1. Sn2Ge3Si7 in P3m1: r²SCAN+rVV10 electronic DOS in a window of about ±0.4 eV centered on the Fermi energy 0.092 states/eV per atom